We ran CCSD(T) with measured sublimation enthalpies on the reaction 1/2 [RhCl(CO)2]2(g) + 1/6 B2H6(g) → Rh(s) + 1/3 BCl3(g) + 2 CO(g) + 1/2 H2(g) and found that its change in enthalpy on reaction, ΔH, at 298 K is 0.39 eV.
We ran ωB97M(2) with measured sublimation enthalpies and rev-vdW-DF2's formation energy of the solid on the reaction Ru(dmbd)(CO)3(g) + 6 Al(C2H5)3(g) → RuAl6(s) + dmbd(g) + 9 C2H4(g) + 9 C2H6(g) + 3 CO(g) (dmbd: 2,3-dimethylbutadiene) (remark: the same calculation in ωB97M-V missed its lab check) and found that its change in enthalpy on reaction, ΔH, at 298 K is 1.66 eV.
We ran ωB97M(2) with measured sublimation enthalpies and rev-vdW-DF2's formation energy of the solid on the reaction IrH(PF3)4(g) + SiH3N(CH3)2(g) → IrSi(s) + HN(CH3)2(g) + 4 PF3(g) + 3/2 H2(g) (remark: the same calculation in ωB97M-V missed its lab check) and found that its change in enthalpy on reaction, ΔH, at 298 K is 1.91 eV.
We ran ωB97M(2) with measured sublimation enthalpies and rev-vdW-DF2's formation energy of the solid on the reaction Ni(EtCp)2(g) + Al(C2H5)3(g) → NiAl(s) + 2 cyclo[C(CHCH3)CHCHCHCH](g) + 3 C2H4(g) + 5/2 H2(g) (remark: the same calculation in ωB97M-V missed its lab check) and found that its change in enthalpy on reaction, ΔH, at 298 K is 3.69 eV.
We ran ωB97M(2) with measured sublimation enthalpies on the reaction Ru(acac)3(g) + 3/2 BH3(g) → Ru(s) + 3/2 BH2OC(CH3)(CHC(CH3)(O))(g) + 3/2 Hacac(g) (Hacac: acetylacetone (enol), acac: acetylacetonate) (remark: the same calculation in ωB97M-V missed its lab check) and found that its change in enthalpy on reaction, ΔH, at 298 K is -3.44 eV.
We ran ωB97M(2) with measured sublimation enthalpies on the reaction Ni(Me-amd)2(g) → Ni(s) + 2 CH3NC(CH3)NCH2(g) + H2(g) (Me-amd: N,N'-dimethylacetamidinate) (remark: the same calculation in ωB97M-V missed its lab check) and found that its change in enthalpy on reaction, ΔH, at 298 K is 2.30 eV.
When the reaction NiCp(NO)(g) + 2 SiH4(g) → NiSi2(s) + 2 C2H2(g) + CO(g) + 3 H2(g) + NH3(g) is calculated with ωB97M-V with measured sublimation enthalpies and rev-vdW-DF2's formation energy of the solid (remark: this method missed its lab check), the change in enthalpy on reaction, ΔH, at 298 K is -1.01 eV.
When the reaction TiCl4(g) + 5/2 SiHCl3(g) + 3/2 H2(g) → TiSi(s) + 3/2 SiCl4(g) + 11/2 HCl(g) is calculated with ωB97M-V with measured sublimation enthalpies and rev-vdW-DF2's formation energy of the solid (remark: this method missed its lab check), the change in enthalpy on reaction, ΔH, at 298 K is 3.24 eV.
We ran CCSD(T) with measured sublimation enthalpies on the reaction Ir(CH2CHCHCH2)Cp(g) + 5/4 NH3(g) → Ir(s) + 3/4 CpH(g) + CH2CHCHCH2(g) + 5/4 HCN(g) + 3/2 H2(g) and found that its change in enthalpy on reaction, ΔH, at 298 K is 1.90 eV.
We ran ωB97M(2) with measured sublimation enthalpies and rev-vdW-DF2's formation energy of the solid on the reaction Co(acac)3(g) + 13/2 SiH2Cl2(g) → CoSi2(s) + 9/2 SiCl2(g) + 9/2 C2H2(g) + 6 CO(g) + 21/2 H2(g) + 4 HCl(g) (acac: acetylacetonate) (remark: the same calculation in ωB97M-V missed its lab check) and found that its change in enthalpy on reaction, ΔH, at 298 K is 25.14 eV.
We ran ωB97M(2) with measured sublimation enthalpies and rev-vdW-DF2's formation energy of the solid on the reaction 2 Ir(acac)3(g) + 9 Al(N(CH3)2)3(g) → Ir2Al9(s) + 15 CH3NCH2(g) + 12 C2H4(g) + 12 HCN(g) + 12 CO(g) + 45/2 H2(g) + 6 CH4(g) (acac: acetylacetonate) (remark: the same calculation in ωB97M-V missed its lab check) and found that its change in enthalpy on reaction, ΔH, at 298 K is 50.65 eV.
We ran ωB97M-V with measured sublimation enthalpies on the reaction 5 Al(C2H5)3(g) + TaF5(g) → Ta(s) + 5 Al(C2H5)2F(g) + 5/2 C2H4(g) + 5/2 C2H6(g) (remark: this method missed its lab check) and found that its change in enthalpy on reaction, ΔH, at 298 K is -1.80 eV.
When the reaction 4 Ir(C2H4)2Cp(g) + 7 SiH2Cl2(g) → Ir4Si5(s) + 4 CpH(g) + 2 SiCl2(g) + 8 C2H4(g) + 10 HCl(g) is calculated with CCSD(T) with measured sublimation enthalpies and rev-vdW-DF2's formation energy of the solid, the change in enthalpy on reaction, ΔH, at 298 K is 4.81 eV.
When the reaction MoH2Cp2(g) + 2 CH3CH(CH3)OH(g) → Mo(s) + 2 cyclo[CH2CH2CH2CHCH](g) + 2 CH3C(CH3)O(g) is calculated with ωB97M-V with measured sublimation enthalpies (remark: this method missed its lab check), the change in enthalpy on reaction, ΔH, at 298 K is -1.35 eV.
When the reaction 2 Ni(acac)2(g) + SiHCl3(g) + 3 H2(g) → Ni2Si(s) + 4 CH3C(O)CHCCH2(g) + 3 HCl(g) + 4 H2O(g) (acac: acetylacetonate) is calculated with ωB97M(2) with measured sublimation enthalpies and rev-vdW-DF2's formation energy of the solid (remark: the same calculation in ωB97M-V missed its lab check), the change in enthalpy on reaction, ΔH, at 298 K is 7.93 eV.
We ran ωB97M-V with measured sublimation enthalpies and rev-vdW-DF2's formation energy of the solid on the reaction Nb(N(CH3)2)5(g) + Si2Cl6(g) + 1/2 H2(g) → NbSi2(s) + 5 HCN(g) + 5 CH4(g) + 6 HCl(g) (remark: this method missed its lab check) and found that its change in enthalpy on reaction, ΔH, at 298 K is 7.01 eV.